Calculated properties

[r2SCAN] Rh2RuO6 [P42/mnm]: magnetisation = 0.005 T, spin polarisation at Fermi level = -45 %
[r2SCAN] PdS2SeY4 [P2/m, No. 10]: formation energy = -1.83 eV/atom
[r2SCAN] Au2Ba2Sr [P4/mbm, No. 127]: daylight through a 10 nm film = 51 %, width of hyperbolic range = 0.00 eV, mean interband ε2 from 800 to 2500 nm = 35
[r2SCAN] Sr3Ge5 [P-62m]: mean Bader charge (Sr) = 1.37 e, mean Bader charge (Ge) = -0.82 e
[HSE06] Li2OSbSc [P4/mmm, No. 123]: calculated band gap with spin-orbit coupling = 0.00 eV
[r2SCAN+U] AgCo3F12Tl2 [R-3m, No. 166]: sizes of spin moments (with spin-orbit coupling, Co) = 3.08 μB, net spin moment (with spin-orbit coupling) = 4.00 μB per formula unit
[HSE06] CoFe3O16P4 [Pm, No. 6]: calculated least direct gap = 2.81 eV
[r2SCAN] Au2NiRh [P4mm, No. 99]: interband ε2 (3 eV) = 10, interband ε2 (5 eV) = 5.0
[r2SCAN] Co2Zr3 [Immm, No. 71]: magnetic moment = 0.00 μB/atom
[r2SCAN+rVV10] BF5Sn [Cc, No. 9]: electrons per atom (filled shells, F 2p) = 5.5, band centre from the valence band top (filled shells, F 2p) = -4.13 eV
[r2SCAN+rVV10] C16H13NO4 [P-1, No. 2]: formation energy = -0.11 eV/atom
[r2SCAN] Ir2MnAl [P4/mmm]: mean Bader charge (Ir) = -1.60 e, mean Bader charge (Mn) = 0.96 e, mean Bader charge (Al) = 2.23 e